First-principles data

Formula, Case, Functional, Remark, Bond dissociation energy (BDE) at 0 K [eV]
the gas-phase dissociation Co(allyl)(CO)3 → Co(CO)3 + allyl, -, PBE0-D3(BJ)//ωB97X-D3(BJ), not checked against measurements; the double hybrid and the other functionals disagree, 2.06
the gas-phase dissociation WCl3(OH) → WCl3 + OH, -, ωB97M-V//ωB97X-D3(BJ), not checked against measurements, 4.16
splitting of a free MoO2(NH2) molecule into neutral MoO(NH2) and O fragments, -, CCSD(T)//ωB97X-D3(BJ), not checked against measurements; some of this molecule's thresholds have a large triples correction, 6.68
gas-phase dissociation YCl2(OMe) → YCl2 + OCH3, -, PBE0-D3(BJ)//ωB97X-D3(BJ), not checked against measurements, 4.85
the gas-phase dissociation IrCp(CO)(py) → IrCp(py) + CO, py: pyridine, r2SCAN-D4//ωB97X-D3(BJ), not checked against measurements, 1.63
gas-phase dissociation TeMe(SiH3) → Te(SiH3) + CH3, -, CCSD(T)//ωB97X-D3(BJ), not checked against measurements, 2.18
splitting of a free WO2H molecule into neutral WO2 and H fragments, -, r2SCAN-D4//ωB97X-D3(BJ), not checked against measurements, 3.34
the gas-phase dissociation RhF(CO)3 → RhF(CO)2 + CO, -, B2GP-PLYP-D3(BJ)//ωB97X-D3(BJ), not checked against measurements, 1.31
the gas-phase dissociation TeOBr → TeBr + O, -, r2SCAN-D4//ωB97X-D3(BJ), not checked against measurements, 3.79
gas-phase dissociation Mg(NEtMe)(OH) → Mg(OH) + NEtMe, -, B2GP-PLYP-D3(BJ)//ωB97X-D3(BJ), not checked against measurements, 2.90
gas-phase dissociation Mo(NMe2) → Mo + NMe2, -, r2SCAN-D4//ωB97X-D3(BJ), not checked against measurements, 2.06
splitting of a free CH2FCHF molecule into neutral CH2FCF and H fragments, "parent molecule: 1,2-difluoroethyl radical", B2GP-PLYP-D3(BJ)//ωB97X-D3(BJ), not checked against measurements, 3.88
gas-phase dissociation AlMe2(SMe) → AlMe2 + SMe, -, PBE0-D3(BJ)//ωB97X-D3(BJ), not checked against measurements, 3.80
gas-phase dissociation SnMe(NMe2)2 → SnMe(NMe2) + NMe2, -, PBE0-D3(BJ)//ωB97X-D3(BJ), not checked against measurements, 1.01
gas-phase dissociation FeCp(CO)2 → Fe(CO)2 + Cp, -, r2SCAN-D4//ωB97X-D3(BJ), not checked against measurements, 4.46
the gas-phase dissociation BaBr → Ba + Br, -, r2SCAN-D4//ωB97X-D3(BJ), not checked against measurements, 4.46
the gas-phase dissociation NbOBr2 → NbBr2 + O, -, CCSD(T)//ωB97X-D3(BJ), not checked against measurements; some of this molecule's thresholds have a large triples correction, 7.47
gas-phase dissociation NbMe4 → NbMe3 + CH3, -, ωB97M-V//ωB97X-D3(BJ), not checked against measurements, 2.92
splitting of a free BFCl molecule into neutral BF and Cl fragments, -, PBE0-D3(BJ)//ωB97X-D3(BJ), not checked against measurements, 3.16
the gas-phase dissociation MgH2 → MgH + H, -, CCSD(T)//ωB97X-D3(BJ), not checked against measurements, 2.99
splitting of a free C2H5Cl molecule into neutral CH2ClCH2 and H fragments, parent molecule: chloroethane, ωB97M-V//ωB97X-D3(BJ), not checked against measurements, 4.29
gas-phase dissociation AlMe2(CH2Ph) → AlMe(CH2Ph) + CH3, -, r2SCAN-D4//ωB97X-D3(BJ), not checked against measurements, 3.26
gas-phase dissociation Mg(tBu)Cl → MgCl + tBu, -, B2GP-PLYP-D3(BJ)//ωB97X-D3(BJ), not checked against measurements, 2.00
the gas-phase dissociation RhCl(CO)3 → Rh(CO)3 + Cl, -, ωB97M-V//ωB97X-D3(BJ), not checked against measurements, 3.71